Simulation summary

Calculations on CsLiCdO2 (P-1) with r2SCAN yield a mean electron mass of 0.35 m_e. Calculations on the (11-20) surface of RaCd2Sb2 (P-3m1) (12.0 Å film) with HISS+SOC yield an ionization energy of 4.0 eV. With AM05, we obtain for SrSnO3 (Cmcm) a calculated band gap of 2.3 eV. Measurements on SrSnO3 (orthorhombic, Pnma) find an optical gap of 3.88 eV (powder, UV-Vis reflectance). Calculations on v_Si[0] in orthorhombic antiperovskite Ba3SiO (40-atom host supercell, chemical potentials taken from the elemental phases) with r2SCAN yield a defect formation energy of 2.5 eV. With HISS, we obtain for a sheet of ScClI2 (C2/m) (2 layers) a calculated band gap of 3.8 eV. Calculations on the VPt3 (100) surface (P2_1/m) (9.4-Å-thick slab) with HSE06 yield a calculated band gap of 0.0 eV. With r²SCAN+SOC, we obtain for Zn_Al (next to 1 Ni and 7 Ru) in Ru6NiAl7 (R-3) (on 1 of 14 sublattice sites) (remark: doubtful: it includes the strain energy of another functional's geometry) a substitution energy of 1.7 eV. With LDA, we obtain for SrAl2Ge2O8 (P-3) (remark: doubtful) a hole mass (harmonic mean over directions) of 5.334 m_e. With HSE06, we obtain for the SrMoNiP2 (100) surface (I-4m2) (5.8-Å-thick slab) (remark: doubtful: it includes the strain energy of another functional's geometry) a surface energy of 1.5 J/m2. With HISS, we obtain for Zr4PN2 (Cmcm) a density of states within about 0.4 eV of the Fermi level of 0.350 states/eV per atom. With PBEsol, we obtain for Ge_Al in Fe2Al3Si (Fd-3m) (on 1 of 12 sublattice sites) a substitution energy of 0.7 eV. Calculations on Sn_Sb in ordered GaP0.2As0.6Sb0.2 (Cm) (on 1 of 5 sublattice sites) with SG4 (remark: doubtful: it includes the strain energy of another functional's geometry) yield a substitution energy of 0.6 eV. With PBEsol, we obtain for ordered Sc3Hf0.5Zr0.5O (Cm) an energy of formation of -1.2 eV/atom. Calculations on Ti2Au (I4/mmm) with HSE06 (remark: doubtful: it includes the strain energy of another functional's geometry) yield an energy of formation of -0.4 eV/atom. Calculations on Hf3Cu4Si2 (P-62m) with PBEsol yield an energy of formation of -0.5 eV/atom. Calculations on the Rh2Sn3 (11-20) surface (P6_3/mmc) (4.2-Å-thick slab) with PBEsol yield a surface energy of 1.2 J/m2. With MS0, we obtain for v_N[0] (site 3 of 8) in ordered TaW2.5Mo0.5N4 (P1) (simulation box of 32 atoms) a density of states within about 0.4 eV of the Fermi level of 0.372 states/eV per atom. Calculations on F_i[0] in ordered In0.8Ga0.2N (R3m) (simulation box of 30 atoms) with r2SCAN yield a largest shift of a host atom of 0.705 Å. Calculations on v_Pd[0] (site 2 of 2) in ZrPd6Zn (P4/mmm) (32-atom host supercell, chemical potentials taken from the elemental phases) with PET-MAD-S 1.6 (machine-learned potential) yield a defect formation energy of 1.8 eV. With HSE06, we obtain for a sheet of Mo2SSeTe2 a calculated widest gap near the Fermi level of 1.782 eV and a calculated gap between filled and empty levels of 1.782 eV. With r2SCAN, we obtain for the MoAl4 (101) surface (I4/m) (12.4-Å-thick slab) a surface energy of 1.7 J/m2. With HSE06, we obtain for the NbRhPtCu (100) surface (I-4m2) (5.9-Å-thick slab) a work function of 4.6 eV. With r2SCAN, we obtain for I_Te in KTe (P6_3/mmc) (on 1 of 16 sublattice sites) a lattice constant a of 5.575 Å, a lattice constant c of 12.59 Å, a mean distance from the doped site to its nearest neighbour of 3.516 Å and a change in volume per atom of 0.641 %. Calculations on GeSi8C (Cm) with HSE06 yield a density of states within about 0.4 eV of the Fermi level of 0.031 states/eV per atom. Calculations on v_Zn[0] in CrCo2Zn2 (I4/mmm) (25-atom host supercell, chemical potentials taken from the elemental phases) with BLYP (remark: doubtful: it includes the strain energy of another functional's geometry) yield a defect formation energy of 0.1 eV. Calculations on Rb2SnBr2Cl4 (I4/mmm) with r²SCAN+D3(BJ)-ATM (remark: doubtful) yield a hole mass (harmonic mean over directions) of 1.255 m_e. With HSE06, we obtain for the ordered Sn0.25Si0.25Ge0.5 (10-10) surface (P-3m1) (H-capped slab of thickness 10.7 Å) a calculated band gap of 0.9 eV. With r2SCAN, we obtain for the WIrCo2 (110) surface (Cmcm) (9.1-Å-thick slab) a work function of 5.0 eV. With PBEsol, we obtain for Al2B2PSbAs2 (P1) (remark: doubtful: it relaxed to a cell whose proportions differ from the given one's by over 8%) an energy of mixing from Al2B2PAs3 and Al2B2PSb3 in the Cm structure of 49.68 meV/atom. With HSE06, we obtain for Al_Mo[0] in MoAl12 (Im-3) (simulation box of 52 atoms) a density of states within about 0.4 eV of the Fermi level of 0.251 states/eV per atom. Calculations on ordered LaGa0.5Al2.5 (Amm2) with r2SCAN (remark: doubtful) yield a density of states within about 0.2 eV of the Fermi level of 0.278 states/eV per atom. Calculations on CsKHgTe (P4222) with WC (remark: doubtful: it includes the strain energy of another functional's geometry) yield an energy of formation of -0.7 eV/atom.